Calculated properties

Q: What does PBEsol give for monoclinic (P21/c) Hf0.5Zr0.5O2 with Al on 12.5% and Ti on 6.25% of cation sites and compensating vacancies on 3.12% of O sites (stress-free, Hf13Zr13Al4Ti2O62 SQS supercell, one configuration)?
A: The mean static dielectric constant at fixed strain is 19.2, the lowest principal clamped static permittivity ε^S is 16.7, the intermediate principal static dielectric constant (strain-clamped) is 19.7 and the highest principal static relative permittivity at constant strain is 21.3.

Q: What does r2SCAN give for ZrO2:Ti (Pca2₁, Ti on 12.5% of cation sites) ((111) film, biaxial strain ε = -2%, one quasi-random cation arrangement in a Zr28Ti4O64 cell) (remark: not checked against measurements)?
A: The mean static dielectric constant at fixed strain is 28.8, the static dielectric constant normal to the film at fixed strain is 30.1, the mean electronic dielectric constant is 5.27, the static dielectric constant along the long a axis at fixed strain is 23.6, the low-frequency dielectric constant along [010], clamped cell is 30.0 and the clamped static relative permittivity along the polar axis c is 32.8.

Q: What does PBEsol give for TiO2 in the rutile structure with Ti partially replaced by Al and Ta (4 and 4, respectively, in 8 formula units) (lowest arrangement found, stress-free, space group P-421m, the ideal rutile cell's axes a ≤ b, single domain at 0 K and fixed strain) (remark: the same calculation in r2SCAN+rVV10 missed its lab check; undoped rutile TiO2 comes out much too soft)?
A: The isotropic average of the static dielectric tensor is 28.0, the static κ along the a axis is 32.7, the static dielectric constant along b is 32.7 and the c-axis static κ is 18.7.

Q: What does r2SCAN give for tetragonal P42/nmc Hf0.5Zr0.5O2 with Ga substituting 12.5% of the cation sites and charge-compensating vacancies on 3.12% of the O sites (in-plane cell vectors of the polar phase's (001) plane scaled by +2% biaxial strain, own orientation of lowest energy, one special quasi-random Hf14Zr14Ga4O62 cell) (remark: the same calculation in r2SCAN+rVV10 missed its lab check; the tetragonal cell is distorted, and is tetragonal only on average)?
A: The mean static dielectric constant at fixed strain is 27.1, the out-of-plane static permittivity at fixed strain, fourfold axis in plane is 28.5, the lowest principal clamped static permittivity ε^S is 19.0, the intermediate principal static dielectric constant (strain-clamped) is 27.9 and the highest principal static relative permittivity at constant strain is 34.3.

Q: What does PBEsol give for monoclinic (P21/c) ZrO2 with Lu on 6.25% of the cation sites and compensating vacancies on 1.56% of the O sites (clamped to the polar phase's (111) plane at +2% biaxial strain, in its own lowest orientation, one quasi-random Zr30Lu2O63 cell) (remark: not checked against measurements)?
A: The mean static dielectric constant at fixed strain is 21.6, the static permittivity normal to the film at fixed strain, with its long axis at about 55° to the film's normal, its twofold axis at about 55° to the film's normal and the normal within its obtuse angle is 21.9, the mean electronic dielectric constant is 5.39, the lowest principal clamped static permittivity ε^S is 18.3, the intermediate principal static dielectric constant (strain-clamped) is 22.7 and the highest principal static relative permittivity at constant strain is 23.9.

Task: estimate the r2SCAN+rVV10 result for La-doped monoclinic HfO2 (P21/c) with La on 6.25% of cation sites and charge-compensating vacancies on 1.56% of O sites (in-plane cell vectors of the polar phase's (001) plane scaled by +1% biaxial strain, own orientation of lowest energy, one special quasi-random Hf30La2O63 cell) (remark: not checked against measurements).
Answer: mean static dielectric constant at fixed strain 18.7, static relative permittivity perpendicular to the film plane, strain held fixed, long axis along the normal and twofold axis lying in the plane 15.8, mean electronic dielectric constant 4.60, lowest principal clamped static permittivity ε^S 15.5, intermediate principal static dielectric constant (strain-clamped) 20.1 and highest principal static relative permittivity at constant strain 20.4

Q: What does PBEsol give for t-phase ZrO2 (space group P42/nmc) with 12.5 cation% Gd and 12.5 cation% Ta (stress-free, Zr24Gd4Ta4O64 SQS supercell, one configuration) (remark: the same calculation in r2SCAN+rVV10 missed its lab check)?
A: The mean static dielectric constant at fixed strain is 38.3, the lowest principal clamped static permittivity ε^S is 26.0, the intermediate principal static dielectric constant (strain-clamped) is 43.6 and the highest principal static relative permittivity at constant strain is 45.2.

Q: What does LDA give for polar orthorhombic Hf0.75Zr0.25O2 (S.G. 29, Pca21), 3.12% O site vacancies, uncompensated (stress-free, Hf24Zr8O62 SQS supercell, one configuration) (remark: not checked against measurements)?
A: The mean static dielectric constant at fixed strain is 22.2, the mean electronic dielectric constant is 5.75, the static dielectric constant along the long a axis at fixed strain is 19.8, the low-frequency dielectric constant along [010], clamped cell is 24.3 and the clamped static relative permittivity along the polar axis c is 22.4.

Q: What does LDA give for Mg-doped monoclinic Hf0.5Zr0.5O2 (P21/c) with Mg on 3.12% of cation sites and charge-compensating vacancies on 1.56% of O sites (stress-free, Zr16Hf15MgO63 SQS supercell, one configuration)?
A: The mean static dielectric constant at fixed strain is 18.1, the lowest principal clamped static permittivity ε^S is 15.0, the intermediate principal static dielectric constant (strain-clamped) is 18.9 and the highest principal static relative permittivity at constant strain is 20.5.

Q: What does r2SCAN+rVV10 give for Y-doped polar orthorhombic HfO2 (Pca2₁) with Y on 6.25% of cation sites and charge-compensating vacancies on 1.56% of O sites ((001) film, biaxial strain ε = +1%, one quasi-random cation arrangement in a Hf30Y2O63 cell) (remark: not checked against measurements)?
A: The mean static dielectric constant at fixed strain is 22.0, the static dielectric constant normal to the film at fixed strain is 22.8, the mean electronic dielectric constant is 4.66, the static dielectric constant along the long a axis at fixed strain is 19.4, the low-frequency dielectric constant along [010], clamped cell is 23.8 and the clamped static relative permittivity along the polar axis c is 22.8.

Task: estimate the LDA result for tetragonal P42/nmc Hf0.5Zr0.5O2 with Gd substituting 6.25% of the cation sites and charge-compensating vacancies on 1.56% of the O sites (in-plane cell vectors of the polar phase's (001) plane scaled by 0% biaxial strain, own orientation of lowest energy, one special quasi-random Hf15Zr15Gd2O63 cell) (remark: the same calculation in r2SCAN+rVV10 missed its lab check).
Answer: mean static dielectric constant at fixed strain 40.7, out-of-plane static permittivity at fixed strain, fourfold axis in plane 47.3, lowest principal clamped static permittivity ε^S 21.5, intermediate principal static dielectric constant (strain-clamped) 45.6 and highest principal static relative permittivity at constant strain 55.1

Q: What does LDA give for polar orthorhombic (Pca21) HfO2 with V on 12.5% of the cation sites and compensating vacancies on 3.12% of the cation sites (stress-free, one quasi-random Hf27V4O64 cell)?
A: The mean static dielectric constant at fixed strain is 25.7, the static dielectric constant along the long a axis at fixed strain is 21.9, the low-frequency dielectric constant along [010], clamped cell is 27.0 and the clamped static relative permittivity along the polar axis c is 28.3.

Task: estimate the PBEsol result for charge-compensated La/Ce co-doped polar orthorhombic Hf0.5Zr0.5O2 (Pca2_1) with La on 12.5% and Ce on 6.25% of cation sites and vacancies on 3.12% of O sites (stress-free, Hf13Zr13La4Ce2O62 SQS supercell, one configuration) (remark: the polar phase is strongly distorted).
Answer: mean static dielectric constant at fixed strain 28.1, static dielectric constant along the long a axis at fixed strain 25.0, low-frequency dielectric constant along [010], clamped cell 28.6 and clamped static relative permittivity along the polar axis c 30.7

Task: estimate the PBEsol result for HfO2:Ti (Pca2₁, Ti on 12.5% of cation sites) ((001) film, biaxial strain ε = 0%, one quasi-random cation arrangement in a Hf28Ti4O64 cell) (remark: not checked against measurements).
Answer: mean static dielectric constant at fixed strain 27.0, static dielectric constant normal to the film at fixed strain 27.5, mean electronic dielectric constant 5.45, static dielectric constant along the long a axis at fixed strain 23.5, low-frequency dielectric constant along [010], clamped cell 29.9 and clamped static relative permittivity along the polar axis c 27.5

Q: What does r2SCAN give for polar orthorhombic HfO2 (S.G. 29, Pca21), 1.56% O site vacancies, uncompensated ((111) thin film biaxially strained by +2%, Hf32O63 simulation cell) (remark: not checked against measurements)?
A: The mean static dielectric constant at fixed strain is 24.2, the static dielectric constant normal to the film at fixed strain is 22.3, the mean electronic dielectric constant is 4.86, the static dielectric constant along the long a axis at fixed strain is 20.4, the low-frequency dielectric constant along [010], clamped cell is 26.5 and the clamped static relative permittivity along the polar axis c is 25.6.

Task: estimate the r2SCAN result for tetragonal (P42/nmc) Hf0.5Zr0.5O2 with W on 6.25% of the cation sites and compensating vacancies on 3.12% of the cation sites (stress-free, one quasi-random Zr15Hf14W2O64 cell) (remark: the same calculation in r2SCAN+rVV10 missed its lab check; the tetragonal cell is distorted, and is tetragonal only on average).
Answer: mean static dielectric constant at fixed strain 44.9, lowest principal clamped static permittivity ε^S 24.8, intermediate principal static dielectric constant (strain-clamped) 38.8 and highest principal static relative permittivity at constant strain 71.1

Task: estimate the HSE06 result for polar orthorhombic (Pca21) ZrO2 with N on 6.25% of the anion sites and compensating vacancies on 3.12% of the O sites (stress-free, Zr32O58N4 cell) (remark: the polar phase is strongly distorted; a more distorted form of the stress-free polar phase is lower).
Answer: mean static dielectric constant at fixed strain 27.0, static dielectric constant along the long a axis at fixed strain 21.9, low-frequency dielectric constant along [010], clamped cell 29.3 and clamped static relative permittivity along the polar axis c 29.9

Task: estimate the r2SCAN result for monoclinic (P21/c) HfO2 with Co on 6.25% of the cation sites and compensating vacancies on 3.12% of the O sites (stress-free, one quasi-random Hf30Co2O62 cell).
Answer: mean static dielectric constant at fixed strain 17.2, lowest principal clamped static permittivity ε^S 14.6, intermediate principal static dielectric constant (strain-clamped) 18.1 and highest principal static relative permittivity at constant strain 18.9

Task: estimate the r2SCAN result for Sr-doped polar orthorhombic HfO2 (Pca2₁) with Sr on 6.25% of cation sites and charge-compensating vacancies on 3.12% of O sites ((111) film, biaxial strain ε = -2%, one quasi-random cation arrangement in a Hf30Sr2O62 cell) (remark: not checked against measurements).
Answer: mean static dielectric constant at fixed strain 21.8, static dielectric constant normal to the film at fixed strain 24.6, mean electronic dielectric constant 4.60, static dielectric constant along the long a axis at fixed strain 19.2, low-frequency dielectric constant along [010], clamped cell 21.5 and clamped static relative permittivity along the polar axis c 24.7

Q: What does r2SCAN+rVV10 with PBEsol's Born charges and ε∞ give for Sc-doped rutile TiO2 with 1 Sc replacing Ti and 1 interstitial Li per 8 formula units (stress-free P1 phase, most stable arrangement tested, ideal rutile frame with a ≤ b, single-domain state at fixed strain and 0 K) (remark: this method missed its lab check; functionals disagree on whether it's polar; the cell is polar, so this may be a frozen ferroelectric's response; undoped rutile TiO2 comes out much too soft)?
A: The isotropic average of the static dielectric tensor is 155, the static κ along the a axis is 140, the static dielectric constant along b is 184 and the c-axis static κ is 140.

Task: estimate the r2SCAN+rVV10 with PBEsol's Born charges and ε∞ result for rutile TiO2 ((101) film at -3% biaxial strain, space group P21/c, the ideal rutile cell's axes, single domain at 0 K and fixed strain) (remark: this method missed its lab check; undoped rutile TiO2 comes out much too soft).
Answer: isotropic average of the static dielectric tensor 188, static dielectric constant perpendicular to the film 289, static κ along the a axis 192, static dielectric constant along b 146 and c-axis static κ 225

Task: estimate the PBEsol result for polar orthorhombic (Pca21) ZrO2 with Mg on 3.12% of the cation sites and compensating vacancies on 1.56% of the O sites ((001) film at 0% biaxial strain, one quasi-random Zr31MgO63 cell) (remark: not checked against measurements).
Answer: mean static dielectric constant at fixed strain 26.2, static dielectric constant normal to the film at fixed strain 28.2, mean electronic dielectric constant 5.43, static dielectric constant along the long a axis at fixed strain 22.3, low-frequency dielectric constant along [010], clamped cell 28.1 and clamped static relative permittivity along the polar axis c 28.2

Task: estimate the r2SCAN result for tetragonal (P42/nmc) ZrO2 with Ga on 6.25% of the cation sites and compensating vacancies on 1.56% of the O sites (clamped to the polar phase's (111) plane at -2% biaxial strain, in its own lowest orientation, one quasi-random Zr30Ga2O63 cell) (remark: the same calculation in r2SCAN+rVV10 missed its lab check; the tetragonal cell is distorted, and is tetragonal only on average).
Answer: mean static dielectric constant at fixed strain 34.2, out-of-plane static dielectric constant (constant strain, fourfold axis ~55° from the surface normal) 38.5, lowest principal clamped static permittivity ε^S 18.8, intermediate principal static dielectric constant (strain-clamped) 36.9 and highest principal static relative permittivity at constant strain 46.8

Q: What does PBEsol give for Sr-doped monoclinic Hf0.5Zr0.5O2 (P21/c) with Sr on 3.12% of cation sites and charge-compensating vacancies on 1.56% of O sites (in-plane cell vectors of the polar phase's (001) plane scaled by +2% biaxial strain, own orientation of lowest energy, one special quasi-random Zr16Hf15SrO63 cell) (remark: not checked against measurements)?
A: The mean static dielectric constant at fixed strain is 19.5, the strain-clamped static permittivity along the film normal, with both the long axis and the twofold axis in the plane of the film is 22.0, the mean electronic dielectric constant is 5.05, the lowest principal clamped static permittivity ε^S is 16.5, the intermediate principal static dielectric constant (strain-clamped) is 19.9 and the highest principal static relative permittivity at constant strain is 22.0.